Relaxed structures from a DFT study of interstitial Pd in GaAlSb2 (P-4m2)

They can include metastable forms and reference structures, such as a clean host or a free molecule. Learned potentials proposed many of the starting structures, and made any amorphous part.

A periodic cell (Al12Ga12PdSb24, charge +3, atomic moments summing to 0.5 μB), relaxed in r2SCAN+rVV10:
49
Lattice="-4.3383 -8.6766 -6.1288 4.3383 -8.6766 6.1288 -8.6766 4.3383 6.1288" pbc="T T T"
Pd -3.404 -8.661 -3.741
Al -6.567 -6.463 -3.06
Sb -6.47 -8.663 -1.557
Sb -2.188 -12.964 -1.541
Sb -6.523 -4.3 -1.508
Sb -2.197 -4.347 -1.537
Sb -2.171 -8.672 -1.388
Ga -4.344 -12.974 -0.022
Ga -8.633 -8.676 -0.04
Ga -4.372 -8.67 0.036
Ga -8.682 -4.321 0.007
Ga -4.355 -4.341 -0.023
Sb -0.1 -15.021 1.504
Sb -4.344 -10.849 1.547
Sb -8.652 -6.511 1.499
Sb -4.334 -6.482 1.526
Sb 0.014 -6.497 1.53
Sb -0.094 -2.292 1.457
Sb -4.344 -2.158 1.493
Sb -8.663 -2.138 1.513
Sb 0.005 -10.826 1.552
Al -10.846 -6.491 2.966
Al -6.5 -6.5 3.039
Al -2.167 -6.489 3.045
Al -10.845 -2.166 2.999
Al -6.498 -2.154 3.02
Al -2.209 -2.175 3.047
Al -6.521 -10.835 3.051
Al -2.178 -10.815 3.065
Sb -6.495 -12.998 4.614
Sb -6.449 -8.665 4.585
Sb -2.149 -8.647 4.606
Sb 2.17 -8.642 4.637
Sb -6.457 -4.319 4.563
Sb -2.166 -4.335 4.604
Sb -6.44 0.024 4.557
Ga -8.64 -8.54 5.999
Ga -8.627 -0.115 5.97
Ga -8.65 -12.991 6.087
Ga -4.31 -8.64 6.12
Ga 0 -8.647 6.127
Ga -8.555 -4.33 6.113
Ga -4.324 -4.326 6.117
Sb -0.025 -6.469 7.638
Sb -4.328 -2.155 7.632
Sb -4.344 -6.485 7.653
Al -6.493 -6.485 9.191
Al -2.184 -6.468 9.166
Al -6.481 -2.135 9.169

A periodic cell (Al12Ga12PdSb24, charge +2), relaxed in r2SCAN+rVV10 with forces of up to 0.11 eV/Å left:
49
Lattice="-4.3383 -8.6766 -6.1288 4.3383 -8.6766 6.1288 -8.6766 4.3383 6.1288" pbc="T T T"
Al -6.482 -6.515 -3.04
Sb -2.213 -8.693 -1.558
Sb -2.191 -4.328 -1.563
Sb -2.126 -12.913 -1.525
Sb -6.521 -8.693 -1.501
Sb -6.493 -4.331 -1.519
Ga -4.345 -8.698 -0.012
Ga -12.979 -4.352 -0.01
Ga -8.668 -4.349 -0.036
Ga -4.326 -4.335 -0.025
Sb -0.026 -15.188 1.496
Sb -4.368 -10.868 1.55
Sb -0.055 -10.823 1.461
Sb -8.677 -6.515 1.491
Sb -4.327 -6.513 1.515
Sb -0.033 -6.513 1.456
Sb -8.71 -2.178 1.49
Sb -4.354 -2.172 1.537
Sb -0.051 -2.195 1.487
Al -10.881 -6.48 2.945
Al -6.556 -10.859 3.049
Al -2.179 -10.868 3.038
Al -6.51 -6.512 3.019
Al -2.152 -6.501 3.043
Al 2.094 -6.501 3.014
Al -10.876 -2.174 3.018
Al -6.551 -2.161 3.023
Al -2.185 -2.148 3.052
Sb -6.498 -13.021 4.594
Sb 2.229 -8.78 4.592
Sb -6.51 -8.678 4.571
Sb -2.197 -8.69 4.566
Sb -6.533 -4.337 4.558
Sb -2.23 -4.323 4.582
Sb -6.521 -0.005 4.576
Pd 0.952 -6.519 5.265
Ga -8.705 -4.336 6.04
Ga -8.645 -8.68 6.106
Ga -4.354 -8.701 6.074
Ga -0.031 -8.746 6.067
Ga -4.392 -4.322 6.093
Ga -0.054 -4.282 6.063
Ga -8.696 0.008 6.057
Ga -4.369 -0.007 6.103
Sb -4.377 -6.52 7.583
Sb -4.397 -2.174 7.667
Sb -0.016 -6.519 7.759
Al -6.561 -6.538 9.068
Al -2.261 -6.505 9.161

A periodic cell (Al12Ga12PdSb24, charge +1, atomic moments summing to 0.6 μB), relaxed in r2SCAN+rVV10:
49
Lattice="-4.3383 -8.6766 -6.1288 4.3383 -8.6766 6.1288 -8.6766 4.3383 6.1288" pbc="T T T"
Ga -4.332 -8.667 -6.098
Al -2.177 -10.845 -3.072
Al -6.501 -6.493 -3.086
Sb -6.507 -8.662 -1.554
Sb -2.186 -13.009 -1.51
Sb -2.168 -8.665 -1.536
Sb -6.537 -4.33 -1.541
Sb -2.186 -4.318 -1.511
Ga -0.017 -13.02 -0.012
Ga -4.342 -8.673 -0.029
Ga -8.707 -4.332 -0.028
Ga -4.37 -4.327 -0.025
Ga -0.023 -4.317 0.001
Sb 0.014 -15.164 1.531
Sb -4.342 -10.831 1.508
Sb -0.011 -10.847 1.5
Sb -8.708 -6.507 1.494
Sb -4.37 -6.499 1.489
Sb -0.038 -6.484 1.513
Sb -8.697 -2.155 1.49
Sb -4.359 -2.168 1.506
Sb -0.014 -2.171 1.542
Al -2.174 -10.854 3.029
Al -6.535 -6.492 3.016
Al -2.218 -6.484 3.04
Al 2.136 -6.463 3.04
Al -6.533 -2.159 3.024
Al -6.491 -10.829 3.058
Al -2.198 -2.16 3.053
Al -10.838 -2.141 3.06
Sb -2.202 -8.673 4.55
Sb -6.543 -13.003 4.594
Sb -6.558 -8.649 4.564
Sb -6.528 -4.326 4.571
Sb -2.184 -4.329 4.613
Sb -6.561 -0.002 4.575
Sb 2.155 -8.665 4.697
Ga -4.386 -8.707 6.024
Ga -4.376 0.055 6.019
Ga -0.088 -8.668 6.122
Ga -8.678 -4.325 6.12
Ga -4.358 -4.325 6.084
Ga -0.012 -4.328 6.129
Sb -4.296 -6.618 7.647
Sb 0.001 -6.497 7.646
Sb -4.298 -2.037 7.646
Pd -5.614 -4.33 8.288
Al -6.521 -6.527 9.166
Al -2.153 -6.498 9.195

A periodic cell (Al12Ga12PdSb24, charge +1, atomic moments summing to 0.6 μB), relaxed in r2SCAN+rVV10 with forces of up to 0.11 eV/Å left:
49
Lattice="-4.3383 -8.6766 -6.1288 4.3383 -8.6766 6.1288 -8.6766 4.3383 6.1288" pbc="T T T"
Al -2.185 -10.795 -3.087
Al -6.497 -6.453 -3.038
Sb -2.087 -13.072 -1.527
Sb -6.54 -8.626 -1.51
Sb -2.112 -8.55 -1.513
Sb -6.494 -4.307 -1.483
Sb -2.186 -4.308 -1.529
Pd -3.403 -10.826 -0.878
Ga -8.708 -8.633 0.003
Ga -4.369 -8.612 -0.001
Ga -8.677 -4.309 0.014
Ga -4.325 -4.306 0.02
Sb -0.023 -15.175 1.515
Sb -0.013 -10.812 1.522
Sb -0.03 -6.462 1.499
Sb -8.664 -2.137 1.527
Sb 0.001 -2.137 1.494
Sb -8.683 -6.477 1.55
Sb -4.334 -6.481 1.556
Sb -4.309 -2.135 1.554
Sb -4.345 -10.812 1.667
Al -10.866 -2.097 3.001
Al -6.583 -10.803 3.085
Al -2.132 -10.808 3.117
Al 2.157 -10.812 3.054
Al -6.512 -6.48 3.082
Al -2.16 -6.488 3.077
Al -6.496 -2.133 3.066
Al -2.13 -2.124 3.087
Sb -6.499 -12.979 4.609
Sb -6.486 -8.641 4.629
Sb -2.134 -8.633 4.639
Sb 2.164 -8.638 4.597
Sb -6.492 -4.302 4.606
Sb -2.174 -4.313 4.604
Sb -6.517 0.042 4.596
Ga -8.677 -12.986 6.098
Ga -4.312 -8.646 6.133
Ga -8.639 -4.304 6.134
Ga -4.332 -4.329 6.12
Ga -0.01 -4.347 6.125
Ga -8.687 0.036 6.096
Ga -8.636 -8.656 6.153
Ga 0.029 -8.639 6.151
Sb -4.362 -2.145 7.626
Sb -4.342 -6.482 7.659
Sb 0.014 -6.466 7.685
Al -6.546 -2.172 9.126
Al -2.176 -6.46 9.193

A periodic cell (Al12Ga12PdSb24), relaxed in r2SCAN+rVV10 with forces of up to 0.22 eV/Å left:
49
Lattice="-4.3383 -8.6766 -6.1288 4.3383 -8.6766 6.1288 -8.6766 4.3383 6.1288" pbc="T T T"
Al -6.464 -6.516 -3.07
Sb -2.142 -13.027 -1.533
Sb -6.342 -8.735 -1.51
Sb -2.126 -8.691 -1.513
Sb -2.167 -4.357 -1.532
Sb -6.474 -4.348 -1.524
Ga -4.307 -12.92 -0.01
Ga -8.678 -4.401 -0.039
Ga -4.32 -4.301 0.013
Ga -4.238 -8.627 0.087
Ga -0.045 -4.334 0.056
Sb 0.023 -15.192 1.507
Sb 0.029 -10.862 1.516
Sb -8.662 -6.545 1.522
Sb 0.017 -6.526 1.53
Sb -8.68 -2.24 1.495
Sb 0.027 -2.162 1.525
Sb -4.313 -2.131 1.533
Sb -4.305 -10.815 1.561
Sb -4.303 -6.455 1.558
Al -6.515 -2.225 3.033
Al -6.501 -10.874 3.063
Al -2.126 -10.862 3.077
Al -10.821 -6.519 3.073
Al -6.496 -6.541 3.066
Al -2.134 -6.518 3.091
Al -10.83 -2.195 3.066
Al -2.135 -2.186 3.066
Pd -4.318 1.184 3.949
Sb -6.516 -13.056 4.572
Sb -6.489 -8.71 4.592
Sb -2.153 -8.698 4.595
Sb 2.193 -8.7 4.574
Sb -6.483 -4.377 4.587
Sb -2.138 -4.346 4.606
Sb -6.619 -0.103 4.599
Ga -8.651 -8.687 6.123
Ga -4.321 -8.74 6.119
Ga 0.025 -8.671 6.099
Ga -8.633 -4.35 6.132
Ga -4.32 -4.386 6.111
Ga -4.322 -0.05 6.143
Sb -4.322 -6.562 7.617
Sb 0.024 -6.474 7.553
Sb -4.318 -2.216 7.628
Al -2.176 -6.561 9.174
Al -6.475 -6.536 9.179
Al -6.485 -2.181 9.185
Ga -4.329 -4.341 12.244

A periodic cell (Al12Ga12PdSb24), relaxed in r2SCAN+rVV10 with forces of up to 0.11 eV/Å left:
49
Lattice="-4.3383 -8.6766 -6.1288 4.3383 -8.6766 6.1288 -8.6766 4.3383 6.1288" pbc="T T T"
Al -6.522 -6.49 -3.069
Al -2.184 -6.486 -3.059
Al -2.177 -10.807 -3.035
Sb -2.17 -12.979 -1.513
Sb -6.518 -8.647 -1.518
Sb -2.167 -8.64 -1.509
Sb -6.523 -4.315 -1.545
Sb -2.196 -4.316 -1.528
Ga -4.358 -12.977 -0.012
Ga -0.012 -12.985 0.013
Ga -8.677 -8.652 0.009
Ga -4.344 -8.653 0
Ga -0.003 -8.649 0.012
Ga -8.678 -4.312 -0.009
Ga -4.366 -4.32 -0.017
Ga -0.034 -4.335 0.013
Sb -0.005 -15.161 1.526
Sb -4.362 -10.82 1.52
Sb 0.004 -10.818 1.535
Sb -8.72 -6.478 1.507
Sb -4.369 -6.479 1.509
Sb 0.002 -6.48 1.529
Sb -8.729 -2.129 1.483
Sb -4.406 -2.147 1.494
Sb -0.066 -2.153 1.658
Al -6.564 -10.793 3.015
Al -6.546 -6.482 3.046
Al -2.195 -6.47 3.046
Al -6.583 -2.179 3.017
Al -2.184 -10.822 3.053
Al 2.186 -10.813 3.087
Al 2.159 -6.464 3.081
Al -2.292 -2.141 3.092
Sb -6.483 -12.917 4.584
Sb -6.552 -8.649 4.576
Sb -2.207 -8.646 4.573
Sb 2.111 -8.633 4.605
Sb -6.539 -4.318 4.584
Sb -2.202 -4.317 4.599
Sb -6.451 -0.038 4.561
Pd -7.842 2.189 5.169
Ga -4.38 -8.64 6.086
Ga -0.058 -8.639 6.121
Ga -4.374 -4.337 6.109
Ga 4.261 -8.647 6.158
Sb -4.352 -6.494 7.631
Sb -0.008 -6.47 7.633
Sb -4.384 -2.163 7.625
Al -2.169 -6.474 9.161

A periodic cell (Al12Ga12PdSb24, charge -1, atomic moments summing to 0.4 μB), relaxed in r2SCAN+rVV10 with forces of up to 0.12 eV/Å left:
49
Lattice="-4.3383 -8.6766 -6.1288 4.3383 -8.6766 6.1288 -8.6766 4.3383 6.1288" pbc="T T T"
Al -6.516 -6.574 -3.059
Al -2.165 -10.902 -3.049
Sb -2.178 -4.391 -1.558
Sb -2.175 -13.085 -1.537
Sb -2.174 -8.735 -1.526
Sb -6.503 -4.411 -1.521
Sb -6.482 -8.729 -1.437
Ga -0.01 -8.739 0.01
Ga -8.656 -4.397 0.026
Ga -4.331 -4.419 -0.006
Ga -4.293 -8.733 0.064
Sb 0.027 -15.173 1.515
Sb -4.311 -10.915 1.548
Sb -0.032 -10.907 1.507
Sb -8.672 -6.558 1.545
Sb -0.015 -6.578 1.514
Sb -4.334 -2.294 1.546
Sb 0.045 -2.289 1.496
Sb -8.672 -2.23 1.53
Sb -4.302 -6.547 1.55
Pd -1.595 -0.061 1.906
Al 2.154 -6.576 3.049
Al -6.501 -10.894 3.057
Al -2.158 -10.89 3.114
Al -6.485 -6.556 3.063
Al -2.146 -6.589 3.112
Al -10.841 -2.234 3.067
Al -6.504 -2.248 3.072
Al -2.152 -2.204 3.07
Sb -6.466 -13.065 4.595
Sb -6.451 -8.726 4.588
Sb 2.205 -8.742 4.57
Sb -6.511 -4.404 4.622
Sb -2.174 -4.385 4.595
Sb -6.484 -0.074 4.594
Sb -2.045 -8.739 4.664
Ga -8.652 -8.708 6.082
Ga -4.263 -8.738 6.126
Ga -4.328 -4.413 6.136
Ga -0.011 -4.375 6.126
Ga -8.679 -0.096 6.087
Ga -8.63 4.285 6.094
Ga -4.335 -0.065 6.172
Ga 0.166 -8.74 6.261
Sb -4.345 -6.571 7.654
Sb -0.022 -6.515 7.671
Sb -4.35 -2.254 7.661
Al -6.53 -6.565 9.159
Al -2.185 -6.569 9.206

A periodic cell (Al12Ga12PdSb24, charge -1, atomic moments summing to 0.4 μB), relaxed in r2SCAN+rVV10 with forces of up to 0.13 eV/Å left:
49
Lattice="-4.3383 -8.6766 -6.1288 4.3383 -8.6766 6.1288 -8.6766 4.3383 6.1288" pbc="T T T"
Al -6.516 -6.219 -3.234
Al -2.193 -10.863 -3.057
Al -2.165 -6.531 -3.038
Sb -2.174 -13.039 -1.566
Sb -6.539 -8.475 -1.646
Sb -2.185 -8.703 -1.511
Sb -2.177 -4.366 -1.508
Sb -6.511 -4.249 -1.463
Ga -4.411 -8.651 -0.059
Ga 0.009 -13.042 0.036
Ga -8.652 -8.66 -0.033
Ga -0.016 -4.362 0.03
Ga -4.328 -4.338 0.044
Ga -8.659 -4.343 0.065
Pd -2.214 -12.473 1.196
Sb 0.048 -15.239 1.496
Sb -4.427 -10.787 1.506
Sb -8.706 -6.533 1.54
Sb -4.353 -6.526 1.513
Sb -0.027 -6.527 1.524
Sb -4.334 -2.155 1.532
Sb -0.022 -2.194 1.529
Sb -8.69 -2.138 1.534
Sb 0.003 -10.802 1.559
Al 2.172 -10.88 3.092
Al -6.549 -10.848 3.099
Al -2.231 -10.796 3.087
Al -6.517 -6.488 3.054
Al -2.196 -6.457 3.063
Al 2.154 -6.537 3.05
Al -6.509 -2.145 3.061
Al -2.177 -2.06 3.088
Sb -6.474 -13.029 4.608
Sb 2.168 -8.698 4.596
Sb -6.527 -8.648 4.598
Sb -2.204 -8.62 4.595
Sb -6.493 -4.319 4.587
Sb -2.179 -4.27 4.567
Sb -6.528 0.001 4.629
Ga -4.366 -8.651 6.133
Ga -0.024 -8.72 6.099
Ga -0.054 -4.377 6.14
Ga -8.667 -4.345 6.119
Ga -4.322 -4.32 6.135
Ga -8.656 4.286 6.114
Sb -0.064 -6.569 7.615
Sb -4.353 -2.141 7.642
Sb -4.351 -6.495 7.657
Al -2.186 -6.522 9.208

A periodic cell (Al12Ga12PdSb24), relaxed in r2SCAN+rVV10 with forces of up to 0.22 eV/Å left:
49
Lattice="-4.3383 -8.6766 -6.1288 4.3383 -8.6766 6.1288 -8.6766 4.3383 6.1288" pbc="T T T"
Al -6.542 -6.483 -3.021
Al -2.202 -6.482 -3.046
Sb -2.185 -13.001 -1.531
Sb -6.5 -8.677 -1.529
Sb -2.168 -8.678 -1.49
Sb -6.596 -4.334 -1.46
Sb -2.198 -4.333 -1.504
Ga -4.343 -13.006 0.006
Ga -4.349 -8.679 0.016
Ga -4.38 -4.337 0.005
Ga -8.796 -4.36 0.093
Sb -0.066 -15.13 1.518
Sb -4.338 -10.846 1.533
Sb -0.018 -10.85 1.536
Sb -8.65 -6.564 1.549
Sb -4.325 -6.504 1.526
Sb 0.009 -6.505 1.527
Sb -4.337 -2.173 1.528
Sb -0.036 -2.207 1.509
Sb -8.687 -2.154 1.554
Pd -11.303 -4.302 1.801
Al -6.509 -10.851 3.064
Al -2.183 -10.865 3.096
Al 2.156 -10.864 3.064
Al -10.845 -6.506 3.054
Al -6.478 -6.513 3.077
Al -2.159 -6.503 3.069
Al 2.169 -6.493 3.069
Al -6.498 -2.184 3.074
Al -2.176 -2.171 3.081
Sb -6.553 -13.025 4.588
Sb -6.5 -8.686 4.597
Sb -2.169 -8.675 4.601
Sb 2.119 -8.679 4.582
Sb -6.496 -4.349 4.613
Sb -2.174 -4.34 4.611
Sb -6.495 -0.011 4.595
Ga -4.336 -8.685 6.123
Ga -0.018 -8.676 6.149
Ga 4.265 -8.669 6.1
Ga -8.677 -8.646 6.1
Ga -4.336 -4.359 6.147
Ga -8.653 -4.338 6.145
Ga -8.67 -0.024 6.103
Ga -4.328 -0.026 6.123
Sb -4.347 -6.53 7.657
Sb -0.007 -6.499 7.653
Sb -4.34 -2.185 7.653
Al -2.175 -6.522 9.19

A periodic cell (Al12Ga12PdSb24, charge -1, atomic moments summing to 0.4 μB), relaxed in r2SCAN+rVV10 with forces of up to 0.13 eV/Å left:
49
Lattice="-4.3383 -8.6766 -6.1288 4.3383 -8.6766 6.1288 -8.6766 4.3383 6.1288" pbc="T T T"
Al -2.192 -6.496 -3.055
Al -6.534 -6.465 -3.008
Sb -2.192 -13.001 -1.536
Sb -6.462 -8.678 -1.538
Sb -2.154 -8.675 -1.479
Sb -2.227 -4.339 -1.51
Sb -6.665 -4.332 -1.421
Ga -4.313 -8.681 0.043
Ga 0.029 -8.681 0.039
Ga -4.419 -4.333 -0.007
Ga -8.909 -4.348 0.19
Sb -0.063 -15.138 1.52
Sb -4.346 -10.869 1.532
Sb -0.027 -10.867 1.533
Sb -8.645 -6.593 1.544
Sb -4.334 -6.486 1.527
Sb 0.017 -6.486 1.517
Sb -4.338 -2.186 1.533
Sb -0.023 -2.221 1.504
Sb -8.681 -2.097 1.555
Pd -11.249 -4.308 1.803
Al -10.831 -6.492 3.047
Al -6.515 -10.855 3.05
Al -2.188 -10.89 3.099
Al 2.138 -10.864 3.07
Al -6.482 -6.517 3.082
Al -2.152 -6.492 3.052
Al 2.168 -6.497 3.072
Al -6.5 -2.174 3.076
Al -2.162 -2.172 3.072
Sb -6.565 -13.021 4.571
Sb -6.489 -8.692 4.599
Sb -2.131 -8.671 4.568
Sb 2.138 -8.682 4.578
Sb -6.507 -4.347 4.607
Sb -2.18 -4.34 4.613
Sb -6.497 0.004 4.587
Ga -8.678 -8.661 6.097
Ga -4.29 -8.657 6.107
Ga 4.29 -8.673 6.113
Ga -4.348 -4.354 6.143
Ga -0.01 -4.349 6.138
Ga -8.685 -0.017 6.086
Ga -4.302 -0.038 6.104
Ga 0.01 -8.684 6.153
Sb -4.37 -6.514 7.65
Sb -4.348 -2.192 7.644
Sb -0.007 -6.506 7.662
Al -2.188 -6.511 9.17

A periodic cell (Al12Ga12PdSb24, charge +1, atomic moments summing to 0.6 μB), relaxed in r2SCAN+rVV10:
49
Lattice="-4.3383 -8.6766 -6.1288 4.3383 -8.6766 6.1288 -8.6766 4.3383 6.1288" pbc="T T T"
Pd -5.601 -8.687 -3.969
Al -6.507 -6.467 -3.083
Sb -2.192 -13.024 -1.538
Sb -2.169 -8.673 -1.523
Sb -6.512 -4.345 -1.495
Sb -2.203 -4.324 -1.542
Sb -6.484 -8.674 -1.425
Ga -4.337 -12.995 0.01
Ga -4.294 -8.676 0.046
Ga -8.673 -4.336 0.028
Ga -4.344 -4.346 0.007
Sb 0.057 -15.075 1.532
Sb -0.012 -10.849 1.508
Sb -8.652 -6.512 1.531
Sb -4.306 -6.494 1.546
Sb 0.005 -6.507 1.509
Sb 0.066 -2.288 1.526
Sb -8.66 -2.155 1.525
Sb -4.321 -2.176 1.513
Sb -4.327 -10.855 1.558
Al -6.485 -2.181 3.041
Al -2.154 -10.853 3.078
Al -6.513 -10.839 3.066
Al -10.808 -6.508 3.076
Al -6.482 -6.506 3.06
Al -2.14 -6.498 3.074
Al -10.811 -2.163 3.076
Al -2.157 -2.217 3.054
Sb -6.499 -13.01 4.627
Sb -6.488 -8.67 4.596
Sb -2.141 -8.674 4.615
Sb 2.167 -8.669 4.57
Sb -6.499 -4.336 4.6
Sb -2.165 -4.339 4.636
Sb -6.518 -0.003 4.561
Ga -8.691 -8.637 6.049
Ga -8.702 -0.049 6.042
Ga -4.322 -8.672 6.116
Ga 0.034 -8.663 6.138
Ga -8.669 -4.338 6.11
Ga -4.343 -4.338 6.131
Ga -4.39 0.01 6.112
Sb -4.348 -6.51 7.646
Sb -4.329 -2.162 7.638
Sb -0.012 -6.483 7.657
Al -6.52 -6.507 9.165
Al -2.186 -6.489 9.181
Al -6.5 -2.157 9.16
Ga -4.342 -4.338 12.208

A periodic cell (Al24Ga24PdSb48, charge +2), relaxed in r2SCAN+rVV10:
97
Lattice="8.6766 0 -12.2576 4.3383 13.0149 -6.1288 8.6766 4.3383 12.2576" pbc="T T T"
Al 10.867 10.845 -15.307
Sb 10.849 8.673 -13.767
Sb 10.842 13.015 -13.774
Sb 15.151 13.008 -13.813
Ga 13.014 8.679 -12.254
Ga 13 13.016 -12.257
Ga 8.683 4.337 -12.248
Sb 8.684 2.167 -10.735
Sb 8.678 6.508 -10.743
Sb 13.019 6.507 -10.73
Sb 8.677 10.847 -10.738
Sb 13.025 10.847 -10.737
Sb 17.352 15.192 -10.707
Al 6.519 2.17 -9.186
Al 10.842 2.182 -9.199
Al 6.526 6.497 -9.176
Al 10.837 6.499 -9.206
Al 10.845 10.845 -9.211
Al 15.177 10.835 -9.195
Al 6.523 10.852 -9.171
Al 15.161 15.178 -9.168
Sb 10.852 4.337 -7.651
Sb 10.807 8.67 -7.677
Sb 15.21 8.653 -7.66
Sb 10.847 13.007 -7.665
Sb 6.518 4.33 -7.638
Sb 6.503 8.67 -7.649
Sb 6.524 13.015 -7.629
Sb 15.215 12.984 -7.63
Ga 12.976 8.602 -6.212
Ga 13.017 13.052 -6.169
Ga 4.344 0.009 -6.115
Ga 4.339 4.338 -6.126
Ga 8.68 4.334 -6.121
Ga 13.007 4.328 -6.134
Ga 4.338 8.676 -6.123
Ga 8.654 8.666 -6.125
Ga 8.688 13.016 -6.108
Ga 17.361 13.016 -6.09
Sb 4.341 2.175 -4.602
Sb 8.688 2.164 -4.605
Sb 4.342 6.508 -4.61
Sb 8.682 6.5 -4.6
Sb 13.03 6.484 -4.603
Sb 13.106 10.716 -4.616
Sb 4.34 10.843 -4.609
Sb 8.671 10.827 -4.604
Sb 17.388 10.835 -4.594
Sb 17.386 15.19 -4.591
Sb 13.118 15.3 -4.643
Pd 11.92 13 -3.858
Al 2.177 2.162 -3.053
Al 6.507 2.16 -3.081
Al 6.501 6.519 -3.075
Al 10.845 6.511 -3.073
Al 15.192 6.501 -3.059
Al 6.499 10.829 -3.075
Al 2.19 6.505 -3.046
Al 10.817 10.844 -3.048
Al 15.228 10.829 -3.034
Al 15.227 15.209 -3.04
Sb 6.466 4.332 -1.552
Sb 2.167 4.33 -1.516
Sb 10.853 4.332 -1.508
Sb 15.183 4.329 -1.512
Sb 6.51 8.669 -1.516
Sb 10.885 8.661 -1.513
Sb 15.2 8.654 -1.502
Sb 15.17 13.013 -1.527
Sb 10.838 12.985 -1.386
Ga 8.62 4.45 -0.084
Ga 0.003 0 0.002
Ga 4.317 4.348 0.005
Ga 13.017 4.348 0.017
Ga 8.678 8.717 -0.017
Ga 13.035 8.691 0.019
Ga 17.343 13.018 -0.005
Ga 8.558 13.054 0.018
Ga 13.039 13.021 0.06
Sb 4.346 2.175 1.526
Sb 8.692 6.537 1.521
Sb 13.027 6.511 1.536
Sb 8.694 10.866 1.516
Sb 13.035 10.836 1.557
Sb 13.034 15.197 1.555
Al 6.507 2.172 3.052
Al 6.506 6.489 3.055
Al 10.853 6.51 3.07
Al 10.847 10.853 3.077
Al 10.849 15.176 3.081
Sb 6.532 4.303 4.611
Sb 10.859 4.348 4.629
Sb 10.85 8.677 4.61
Sb 10.843 13.01 4.626
Ga 8.685 4.336 6.142
Ga 8.681 8.669 6.143
Sb 8.687 6.504 7.663

A periodic cell (Al24Ga24PdSb48, charge +1, atomic moments summing to 0.6 μB), relaxed in r2SCAN+rVV10:
97
Lattice="8.6766 0 -12.2576 4.3383 13.0149 -6.1288 8.6766 4.3383 12.2576" pbc="T T T"
Al 10.856 10.839 -15.31
Sb 10.863 8.679 -13.757
Sb 10.845 13.011 -13.774
Sb 15.15 13.012 -13.807
Ga 8.678 4.34 -12.259
Ga 8.682 8.677 -12.255
Ga 13.001 13.017 -12.252
Ga 13.03 8.68 -12.233
Ga 8.682 13.01 -12.25
Sb 8.685 2.175 -10.741
Sb 8.683 6.508 -10.737
Sb 13.018 6.496 -10.727
Sb 8.682 10.847 -10.731
Sb 13.026 10.857 -10.722
Sb 17.368 15.206 -10.735
Al 6.532 2.165 -9.182
Al 10.847 2.177 -9.205
Al 6.53 6.506 -9.183
Al 10.846 6.49 -9.201
Al 6.519 10.843 -9.184
Al 10.847 10.855 -9.197
Al 15.191 10.853 -9.188
Al 15.191 15.165 -9.201
Sb 10.814 8.671 -7.678
Sb 6.513 4.336 -7.644
Sb 10.854 4.333 -7.646
Sb 6.506 8.675 -7.642
Sb 6.519 13.007 -7.636
Sb 10.855 13.015 -7.65
Sb 15.205 12.997 -7.64
Sb 15.175 8.659 -7.515
Ga 8.682 4.337 -6.127
Ga 13.024 4.363 -6.138
Ga 4.343 8.683 -6.117
Ga 8.667 8.676 -6.124
Ga 12.91 8.692 -6.107
Ga 8.687 13.009 -6.121
Ga 13.016 13.004 -6.129
Ga 17.365 13.014 -6.116
Sb 4.34 2.171 -4.614
Sb 8.683 2.17 -4.603
Sb 4.338 6.508 -4.612
Sb 8.684 6.509 -4.605
Sb 13.025 6.519 -4.602
Sb 8.688 10.842 -4.599
Sb 13.013 10.848 -4.585
Sb 4.341 10.854 -4.601
Sb 17.373 10.861 -4.575
Sb 13.028 15.168 -4.603
Sb 17.364 15.184 -4.594
Al 6.503 2.159 -3.079
Al 6.507 6.505 -3.08
Al 10.841 6.496 -3.061
Al 15.19 6.514 -3.055
Al 6.509 10.836 -3.076
Al 15.189 10.843 -3.054
Al 15.194 15.181 -3.06
Al 2.191 2.157 -3.047
Al 2.188 6.515 -3.045
Al 10.834 10.839 -3.041
Sb 2.168 4.335 -1.521
Sb 6.472 4.331 -1.546
Sb 10.866 4.318 -1.532
Sb 15.182 4.341 -1.52
Sb 6.506 8.67 -1.534
Sb 10.875 8.655 -1.502
Sb 15.181 8.678 -1.512
Sb 10.856 13.015 -1.516
Sb 15.184 13.013 -1.513
Ga 8.647 4.26 -0.08
Ga 8.636 13.106 -0.076
Ga 0.001 -0.001 0
Ga 4.323 4.332 0.006
Ga 13.019 4.334 0.013
Ga 8.684 8.691 -0.038
Ga 13.029 8.678 0.033
Ga 13.02 13.024 0.013
Sb 4.348 2.166 1.527
Sb 8.761 6.384 1.505
Sb 13.046 6.504 1.537
Sb 13.046 10.857 1.536
Sb 8.768 10.96 1.493
Sb 13.027 15.19 1.536
Pd 7.509 8.668 2.245
Al 6.514 2.174 3.059
Al 6.499 6.498 3.081
Al 10.885 6.489 3.085
Al 10.886 10.864 3.083
Al 10.856 15.184 3.071
Sb 6.539 4.332 4.617
Sb 10.859 4.325 4.622
Sb 10.83 8.675 4.598
Sb 10.858 13.023 4.625
Ga 8.696 4.347 6.145
Ga 13.006 8.676 6.117
Ga 8.704 8.68 6.186
Sb 8.7 6.5 7.686
